Computed values

Within ωB97M-V without VV10//ωB97X-D3(BJ), gaseous WOF4(NHMe2) (name: (dimethylamine)tetrafluorooxotungsten) is found to have a dipole moment of 5.05 D. C at the coincidence interface of Mo(110) with Si-terminated 3C-SiC(111) (one solute atom per 0.84 nm², matched at 6:5 surface cells, rotated by 19.5°, SiC strained by 2.3% and 0.2%) was studied in PBEsol (remark: the same calculation in r2SCAN missed its lab check; an idealized interface, with no sites tried inside the SiC; includes a transfer of charge that parted faces wouldn't have), where its Rice-Wang change in the work of separation per solute atom (negative if embrittling) (solute on the SiC fracture surface) equals 0.49 eV. C on O's site next to Sn on Si's site in alpha-quartz SiO2 [P3221] (charge -1, C1 symmetry, atom: the defect's C, with 1 Si and 1 Sn as neighbours) was studied in r²SCAN, where its bond angle Si-C-Sn equals 110 degrees. The initial uptake of (cyclopentadienyl)tris(dimethylamido)hafnium after the inhibitor butanal (100 Pa; a full layer wherever it stays) on bare W(110) surface relative to amorphous SiO$_2$ with 4.1 OH nm⁻² (at 10 Pa precursor) was studied in transition-state theory on optB88-vdW//r²SCAN+rVV10 (no better than guessing on published processes) (remark: r2SCAN+rVV10 missed its lab check on sticking probabilities; first steps on ideal surfaces, not a film's selectivity; one patch of a glass that a learned potential made; the slab has a lower form; this approach missed its lab check on selectivity; uptake on W(110) may be too low), where its log10 of the uptake rate on W(110) over that on SiO2 (150 °C) equals -24.3, its log10 of the uptake rate on W(110) over that on SiO2 (250 °C) equals -21.8 and its log10 of the uptake rate on W(110) over that on SiO2 (350 °C) equals -20.0. Within r²SCAN+rVV10, planar-constrained hexagonal h-ZnO with 50% of the cations replaced by Mg (lattice-matched in plane to wurtzite (0001), biaxially strained by +2%, one SQS supercell (Zn$_{24}$Mg$_{24}$O$_{48}$)) is found to have a mean Bader charge of Zn of 1.29 e, a mean Bader charge of Mg of 1.74 e and a mean Bader charge of O of -1.51 e. Within r²SCAN with semicore states, an O atom (bonded to 2 In and 2 Zn at 1.97 to 2.17 Å) in a-InGaZnO$_4$ (cooling rate 3 K/ps) (sample 7, generated by quenching, no defect introduced) (remark: such values missed their lab check; a learned potential made the glass) is found to have a quadrupole coupling C_Q of ¹⁷O of 1.85 MHz. La3Se4 [I-43d] (r2SCAN structure) was studied in PBEsol (remark: without dispersion, so weakly bound layers or chains may lie too far apart), where its product ρλ of resistivity and mean free path (constant mean free path) equals 26.1 ×10⁻¹⁶ Ω m². Within DD-RSH-CAM, Sr at the Zr position (SrZr) in polar orthorhombic ZrO$_2$ (remark: this charge state isn't settled) is found to have a distance from the Sr atom to its nearest neighbour, O (charge +2) of 2.26 Å, a displacement of the Sr atom from the lattice site (charge +2) of 0.24 Å, a distance from the Sr atom to its nearest neighbour, O (charge +1) of 2.26 Å, a displacement of the Sr atom from the lattice site (charge +1) of 0.08 Å, a distance from the Sr atom to its nearest neighbour, O (charge 0) of 2.26 Å and a displacement of the Sr atom from the lattice site (charge 0) of 0.08 Å. an O dangling bond (backed by one Si) near the interface of SiO2 on Si(001) (3.8 Å into the amorphous SiO2 from interface 1, total charge 0, reaction: O-H + H′2 → O-H′ + HH′) was studied in r²SCAN (remark: one path at one site in one model; the reactants have a lower arrangement; the same calculation in HSE06 missed its lab check), where its forward barrier equals 2.73 eV and its reaction energy (final less initial state) equals -0.07 eV. The etch step (*Si)SiF3 + HF(g) + NH3(g) → *SiH + NH3(g) + SiF4(g) (HF breaking the last Si-Si back bond, with NH3 as the proton's relay; once the site has reacted with 2 HF) on Si(111), with one H on each top Si atom (1.15 nm² cell) was studied in transition-state theory on HSE06-D3(BJ)//r²SCAN+rVV10 with a ωB97M-V cluster correction (remark: r2SCAN+rVV10 missed its lab check on barriers), where its log10 of the rate constant of crossing the barrier in s⁻¹ (from the adsorbed state, 25 °C) equals 2.7, its log10 of the rate constant of crossing the barrier in s⁻¹ (from the adsorbed state, 250 °C) equals 5.9 and its log10 of the rate constant of crossing the barrier in s⁻¹ (from the adsorbed state, 600 °C) equals 7.5. Within HSE06 on r²SCAN geometries, a Ga atom (neighbours O at 1.89, 1.96, 2.04 and 2.07 Å; H at 1.52 Å; nearest metal Ga at 2.86 Å; 1.52 Å from the defect) at interstitial H (charge -1; as H on metal; nearest metals Ga at 1.5 Å, Ga at 2.9 Å, Ga at 2.9 Å, Ga at 3.0 Å and Ga at 3.3 Å) in a-Ga$_2$O$_3$ (remark: such values missed their lab check; a learned potential made the glass; usually not the lowest form at this charge) is found to have a quadrupole coupling C_Q of ⁷¹Ga of -47.0 MHz and a field-gradient asymmetry η of 0.41. an isolated system of one neutral potassium atom and one neutral calcium atom (lowest-energy spin-unrestricted solution found) was studied in scalar-relativistic r²SCAN, where its expectation value of S² (0.5 Å apart) equals 3.75, its expectation value of S² (0.6 Å apart) equals 3.75, its expectation value of S² (0.7 Å apart) equals 3.75, its expectation value of S² (0.8 Å apart) equals 8.75, its expectation value of S² (0.9 Å apart) equals 8.75 and its expectation value of S² (1 Å apart) equals 3.76. Within HSE06 on r²SCAN+rVV10 geometries, tetragonal (P42/nmc) HfO2 with Gd on 6.25% of the cation sites and compensating vacancies on 1.56% of the O sites (clamped to the polar phase's (001) plane at -2% biaxial strain, in its own lowest orientation, one quasi-random Hf30Gd2O63 cell) (remark: not checked against measurements; 4f levels left out) is found to have a calculated band gap (counting any defect levels) of 5.98 eV. A Si atom (bonded to 4 Si at 2.35 to 2.37 Å; 7.2 Å into the Si from the Si/SiO2 interface at the channel's upper face) in a stack of ZrO$_2$/SiO$_2$ bilayer on (001) silicon was studied in HSE06 (remark: one small model of the interface), where its intrinsic-atomic-orbital (IAO) charge of Si (ground state) equals 0.00 e. Within RPBE, Al6 cluster on Al(111) (most stable configuration found, no reaction with the surface) (remark: the same calculation in r2SCAN+rVV10 missed its lab check; a larger cell may hold a lower, longer shape) is found to have a binding energy per atom against isolated adatoms (positive if bound) of 0.44 eV, an energy to detach one atom as an isolated adatom of 0.59 eV, an energy per atom relative to the bulk metal of 0.27 eV, a binding energy per atom against free atoms (positive if bound) of 2.89 eV, an energy to split into adsorbed clusters of 4 and 2 atoms of 0.82 eV and an energy to split into adsorbed clusters of 3 and 3 atoms of 0.77 eV. An O atom (bonded to 2 Ga and 1 Zn; 2.88 Å from the defect) at an O vacancy (charge 0; the missing O was bonded to 2 Ga and 1 Zn; nearest metals Zn at 1.6 Å, Ga at 1.6 Å, Ga at 1.6 Å, Ga at 3.1 Å and Ga at 3.3 Å) in non-crystalline In–Ga–Zn oxide with [In]:[Ga]:[Zn] = 1:2:1 was studied in LAK on r²SCAN geometries (remark: such values missed their lab check; a learned potential made the glass), where its quadrupole coupling C_Q of ¹⁷O equals 4.88 MHz.